First-principles data

Crystal; Case; Method; Remark; Result
the reaction (EtCp)* → cyclo[C(CHCH3)CHCHCHCH]* + H* on Mo(110); -; r2SCAN+rVV10//rev-vdW-DF2; the same calculation in rev-vdW-DF2 missed its lab check; activation barrier from the adsorbed reactant 0.10 eV
bare Ru(0001); "reaction RuO4 → RuO3* + O* at a full inhibitor layer of butanal (bound by butanal → C4H7O* + ½ H2; 3.8 per nm²), 1.57 nm² cell, gas at 10 Pa"; transition-state theory on r2SCAN+rVV10; "not checked against measurements; from a constrained structure, not a true saddle; the inhibitors move aside, over an unknown barrier; the rate leaves out the wait in a deeper state, so may be far too fast; the top may be a constrained point on the way into the layer; with estimated vibrations"; "log10 of the reverse rate constant in s⁻¹ (250 °C) -16.9; log10 of the reaction probability per collision (250 °C) 0.0"
hydroxylated monoclinic HfO2(-111), with 2.3 terminal OH and 2.3 bridging OH per nm²; reaction O-H* + SiMe2(NMe2)2 → O-SiMe2(NMe2)* + HNMe2 (first ligand exchange), 1.31 nm² cell; RPBE//r2SCAN+rVV10; not checked against measurements; "adsorption energy before reaction (negative if bound) 0.77 eV; reaction energy (from the separated reactants to the separated products, at the best site found) -0.39 eV"
α-cristobalite SiO₂(101) surface with 4.9 single silanols/nm²; etch step (*O)3SiF + HCl(g) + NH3(g) → (*O)2SiClF + *OH + NH3(g) (HCl breaking the Si-O back bond, with NH3 as the proton's relay), 1.63 nm² cell; r2SCAN+rVV10; -; "length of the new Si-Cl bond in the product 2.05 Å; length of the new O-H bond in the product 0.97 Å"
gas-phase reaction Y(NHtBu)3 → Y(NHtBu)2 + NHtBu; -; r2SCAN-D4//PBE0-D3(BJ); not checked against measurements; bond dissociation enthalpy at 298 K 359.6 kJ/mol
H-adsorbed Ni(111) (θ = 4.8 H/nm², initially adsorbate-free surface); 0.62 nm² cell; RPBE//r2SCAN+rVV10; "its electronic state is in doubt; r2SCAN+rVV10 missed its lab check on level shifts"; "work function 4.96 eV; change in work function from the unmodified surface 0.04 eV"
amorphous multicomponent oxide with In, Ga and Zn cations in a mole ratio of 5:1:6; "O atom (bonded to 1 In and 3 Zn; 3.18 Å from the defect) at an O vacancy (charge +2; the missing O was bonded to 2 In and 2 Zn; nearest metals Zn at 1.9 Å, In at 2.2 Å, In at 2.3 Å, Zn at 2.6 Å and Ga at 3.2 Å)"; HSE06 on r2SCAN geometries; "such values missed their lab check; a learned potential made the glass; the sign means little, as η is near 1"; quadrupole coupling C_Q of ¹⁷O -3.06 MHz
one W atom on free-standing pristine monolayer GaSe; -; r2SCAN+rVV10; this method missed its lab check; "binding energy (at its deepest site, against the free atom, positive if bound) 4.21 eV; energy relative to bulk W (at its deepest site) 4.15 eV"
one Sn atom on free-standing pristine hexagonal bilayer SiO2; where it lands; r2SCAN+rVV10; -; "Bader charge of Sn 0.03 e; Hirshfeld moment of Sn 1.82 μB; net spin moment 2 μB; shortest Sn-O distance 2.71 Å"
W(C₂H₅)F₅* dissociation to W(C₂H₄)F₅* + H* at the (110) surface of tungsten; -; harmonic transition-state theory on optB88-vdW//rev-vdW-DF2; "the same calculation in rev-vdW-DF2 missed its lab check on barriers; a bond is so stretched that an adsorbate may be little more than its pieces; only an estimate, as no saddle converged; a reactant or product has no intact minimum"; log10 of the backward rate constant in s⁻¹ (300 °C, per site at unit coverages) 3.0
an adatom of Y on free-standing monolayer 2H-MoTe2; -; HSE06 hybrid DFT; not checked against measurements; binding energy of the free neutral atom to the sheet (positive if bound) 1.59 eV
RuAl (CsCl prototype), Σ5 (310)[001] symmetric tilt GB, Zn on Ru site; most stable site, one solute atom per 0.84 nm²; r2SCAN meta-GGA; -; "shortest Zn-Al distance from the solute 2.41 Å; shortest Zn-Ru distance from the solute 2.50 Å; Bader charge of the Zn solute 0.00 e; Voronoi volume of the Zn solute 16.0 Å³"
2-atom Co nanocluster on a single-layer 1T-SnS₂ nanosheet; lowest form found, including any reaction with the surface; r2SCAN+rVV10; "this method missed its lab check; it reacts with the surface, and a lower structure may well be missing; the reference is hcp Co, though this method puts fcc lower"; energy per atom relative to the bulk metal 0.75 eV
amorphous In-Ga-O with In:Ga = 1:1; In atom (bonded to 6 O at 2.13 to 2.45 Å), defect-free, quenched sample 1; r2SCAN with semicore states; "such values missed their lab check, which had only other elements; a learned potential made the glass"; quadrupole coupling C_Q of ¹¹⁵In 143 MHz
amorphous Ga-Zn-O with Ga:Zn = 1:5; "Zn atom (neighbours O at 1.90, 1.97 and 1.99 Å; nearest metal Zn at 2.90 Å; 1.99 Å from the defect) with the most spin in its sphere at an O vacancy (charge +1; the missing O was bonded to 4 Zn; nearest metals Zn at 2.0 Å, Zn at 2.0 Å, Zn at 2.1 Å, Zn at 2.2 Å and Zn at 2.8 Å)"; r2SCAN meta-GGA; "not checked against measurements; a learned potential made the glass; it may ionize in a larger cell; the isotropic part lacks core polarization; this form is never the stable one in HSE06"; "isotropic ⁶⁷Zn hyperfine coupling 140 MHz; principal ⁶⁷Zn hyperfine value (smallest in size) 135 MHz; principal ⁶⁷Zn hyperfine value (middle in size) 136 MHz; principal ⁶⁷Zn hyperfine value (largest in size) 150 MHz"
low-density amorphous InGaZnO₄ (5.24 g/cm³) with one O atom replaced by N; at an O site originally bonded to Zn at 1.86 Å, Zn at 1.89 Å, In at 2.05 Å; HSE06 hybrid DFT; "a learned potential made the glass; not checked against measurements, and a related check on crystals missed; a single hole may be bound too weakly; one site in one model"; effective correlation energy U 0.75 eV